Simulation summary

Task: estimate the DFT-LDA result for neutral antisite Cu on the Te sublattice (Cu(Te)) (next to 3 Ag, 2 Sn and 1 Te) in AgCuSnTe3 [No. 11] (24-atom supercell) (remark: doubtful: the cells may differ in a second way, such as a distortion that only some of them made, so their differences needn't come from the stated change).
Answer: electronic DOS in a window of about ±0.4 eV centered on the Fermi energy 0.445 states/eV per atom

Task: estimate the DFT (PBEsol) result for GeMn3Nb2 [No. 194].
Answer: electronic DOS in a window of about ±0.4 eV centered on the Fermi energy 1.071 states/eV per atom, electron spin polarization in an energy window around E_F 46.29 %, shear modulus (VRH average) 97.36 GPa, aggregate Young's modulus Y (VRH) 256.0 GPa, elastic stiffness constant C11 357.9 GPa and elastic stiffness constant C12 178.7 GPa

Task: estimate the DFT (PBEsol) result for the (010) surface of Sc4STe5 [C2/m] (7.8 Å film).
Answer: E_surf 0.60 J m-2

Q: What does r2SCAN meta-GGA give for Ni3Pd [No. 12]?
A: The electronic DOS in a window of about ±0.2 eV centered on the Fermi energy is 0.806 states/eV per atom, the average v_F is 3.724 10⁵ m/s, the electron spin polarization in an energy window around E_F is -65.31 %, the shear modulus (VRH average) is 86.53 GPa, the aggregate Young's modulus Y (VRH) is 225.6 GPa and the largest local magnetic moment (spin contribution) is 0.909 μ_B.

Task: estimate the SCAN result for As2BaCa [No. 189] (remark: doubtful: it includes the strain energy of another functional's geometry).
Answer: formation energy from the elements -1.22 eV atom⁻¹

Q: What does HSE06 hybrid DFT give for CaO3Si [No. 63]?
A: The B_0 is 210 GPa.
Measurements on CaO3Si (perovskite, Pm-3m) find a bulk modulus of 236 GPa (X-ray diffraction compression).

Q: What does r2SCAN meta-GGA give for the (001) face of LaPd4Sn6 [No. 121] (film thickness 10.0 Å)?
A: The average nearest-neighbor distance ⟨d_NN⟩ is 2.692 Å, the z_max − z_min of the slab's atomic positions is 9.188 Å and the shortest interatomic distance d_min is 2.564 Å.

Q: What does r2SCAN meta-GGA give for the (110) face of Au5Pt4 [No. 139] (film thickness 12.1 Å)?
A: The E_vac − E_F is 5.62 eV.